Zn3WO6 (space group No. 146)
functional: HSE06
remark: without LO-TO splitting
maximum zone-center phonon frequency (no LO-TO splitting): 858 cm⁻¹